{"compound": "bare RuAl(110) surface", "system": "ordered monolayer of the carboxylic acid C13H26O2 (R-COOH → RCOO* + ½ H2, R = dodecyl), molecular coverage 3.19 nm⁻², 2 per periodic cell", "method": "r2SCAN+rVV10 on rev-vdW-DF2 geometries", "remark": "not checked against measurements; r2SCAN+rVV10's magnetism here may be an artefact", "reaction energy per molecule (from the uncoated surface and the gas, negative if favourable) [eV]": -2.25, "work function of the uncoated surface [eV]": 4.81}
{"compound": "adsorbate-free α-Al2O3(1-102)", "system": "ordered monolayer of the phosphonic acid C4H11O3P (R-PO(OH)2 → RPO3H* + H*, R = butyl, H* on a surface anion), molecular coverage 2.74 nm⁻², 2 per periodic cell", "method": "optB88-vdW on rev-vdW-DF2 geometries", "remark": "not checked against measurements; protons moved, so the layer isn't quite the equation's product", "reaction energy per molecule (from the uncoated surface and the gas, negative if favourable) [eV]": -4.56}
{"compound": "clean tantalum (110) surface", "system": "ordered monolayer of the phosphonic acid C11H26NO3P (R-PO(OH)2 → RPO3H* + ½ H2, R = 11-aminoundecyl), molecular coverage 5.21 nm⁻², 2 per periodic cell", "method": "optB88-vdW on rev-vdW-DF2 geometries", "remark": "not checked against measurements", "reaction energy per molecule (from the uncoated surface and the gas, negative if favourable) [eV]": -4.43}
{"compound": "bare anatase TiO2(101) slab", "system": "ordered monolayer of the thiol C12H10S (R-SH → RS* + H*, R = biphenyl-4-yl, H* on a surface anion), molecular coverage 5.17 nm⁻², 2 per periodic cell", "method": "BEEF-vdW on rev-vdW-DF2 geometries", "remark": "not checked against measurements; protons moved, so the layer isn't quite the equation's product", "reaction energy per molecule (from the uncoated surface and the gas, negative if favourable) [eV]": -0.09}
{"compound": "clean aluminum (111) surface", "system": "ordered monolayer of the carboxylic acid C7HF5O2 (R-COOH → RCOO* + ½ H2, R = pentafluorophenyl), molecular coverage 4.15 nm⁻², 2 per periodic cell", "method": "rev-vdW-DF2", "remark": "not checked against measurements; a thicker slab binds a little more weakly", "reaction energy per molecule (from the uncoated surface and the gas, negative if favourable) [eV]": -2.31, "reaction energy per area (from the uncoated surface and the gas, negative if favourable) [eV/nm²]": -9.6}
{"compound": "bare Ni(111)", "system": "ordered monolayer of the amine C6H7N (R-NH2 → RNH2*, R = phenyl), 4.81 molecules per nm², 2 per cell", "method": "BEEF-vdW on rev-vdW-DF2 geometries", "remark": "not checked against measurements", "reaction energy per molecule (from the uncoated surface and the gas, negative if favourable) [eV]": -0.31, "work function of the uncoated surface [eV]": 5.28}
{"compound": "bare TiN(100) surface", "system": "ordered monolayer of the carboxylic acid C13H23F3O2 (R-COOH → RCOO* + ½ H2, R = 12,12,12-trifluorododecyl), molecular coverage 3.74 nm⁻², 1 per periodic cell", "method": "BEEF-vdW on rev-vdW-DF2 geometries", "remark": "not checked against measurements", "reaction energy per molecule (from the uncoated surface and the gas, negative if favourable) [eV]": -2.83, "work function of the uncoated surface [eV]": 3.15}
{"compound": "clean silver (111) surface", "system": "ordered monolayer of the thiol C11H22S (R-SH → RS* + ½ H2, R = undec-10-enyl), molecular coverage 4.63 nm⁻², 1 per periodic cell", "method": "optB88-vdW on rev-vdW-DF2 geometries", "remark": "not checked against measurements; without the metal adatoms that real thiolates bind", "reaction energy per molecule (from the uncoated surface and the gas, negative if favourable) [eV]": -1.91}
{"compound": "clean wz-ZnO(10-10) surface", "system": "ordered monolayer of the carboxylic acid C7HF5O2 (R-COOH → RCOO* + H*, R = pentafluorophenyl, H* on a surface anion), molecular coverage 2.39 nm⁻², 2 per periodic cell", "method": "BEEF-vdW on rev-vdW-DF2 geometries", "remark": "not checked against measurements", "reaction energy per molecule (from the uncoated surface and the gas, negative if favourable) [eV]": -2.51}
{"compound": "clean copper (110) surface", "system": "ordered monolayer of the thiol C12H26S (R-SH → RS* + ½ H2, R = dodecyl), molecular coverage 4.46 nm⁻², 2 per periodic cell", "method": "r2SCAN+rVV10 on rev-vdW-DF2 geometries", "remark": "not checked against measurements; without the metal adatoms that real thiolates bind; a thicker slab binds a little more weakly", "reaction energy per molecule (from the uncoated surface and the gas, negative if favourable) [eV]": -2.68}
{"compound": "bare monoclinic ZrO2(001)", "system": "ordered monolayer of the alcohol C10H5F17O (R-OH → RO* + H*, R = 1H,1H,2H,2H-perfluorodecyl, H* on a surface anion), 3.73 molecules per nm², 1 per cell", "method": "BEEF-vdW on rev-vdW-DF2 geometries", "remark": "not checked against measurements; the surface may rebuild to a lower form", "reaction energy per molecule (from the uncoated surface and the gas, negative if favourable) [eV]": -2.17}
{"compound": "clean molybdenum (110) surface", "system": "ordered monolayer of the carboxylic acid C12H22O2 (R-COOH → RCOO* + ½ H2, R = undec-10-enyl), molecular coverage 4.77 nm⁻², 1 per periodic cell", "method": "BEEF-vdW on rev-vdW-DF2 geometries", "remark": "not checked against measurements; a carboxylate has bent over, and binds through its carbon too", "reaction energy per molecule (from the uncoated surface and the gas, negative if favourable) [eV]": -2.34}
{"compound": "bare rutile SnO2(110)", "system": "ordered monolayer of the phosphonic acid C6H6F9O3P (R-PO(OH)2 → RPO3H* + H*, R = 1H,1H,2H,2H-perfluorohexyl, H* on a surface anion), molecular coverage 3.11 nm⁻², 2 per periodic cell", "method": "BEEF-vdW on rev-vdW-DF2 geometries", "remark": "not checked against measurements; sensitive to the slab's thickness; a proton has passed between the heads, so the equation gives their average form", "reaction energy per molecule (from the uncoated surface and the gas, negative if favourable) [eV]": -3.10}
{"compound": "bare tetragonal SrTiO3(001), TiO2-ended", "system": "ordered monolayer of the thiol C10H5F17S (R-SH → RS* + H*, R = 1H,1H,2H,2H-perfluorodecyl, H* on a surface anion), molecular coverage 1.65 nm⁻², 1 per periodic cell", "method": "optB88-vdW on rev-vdW-DF2 geometries", "remark": "not checked against measurements", "reaction energy per molecule (from the uncoated surface and the gas, negative if favourable) [eV]": -2.65}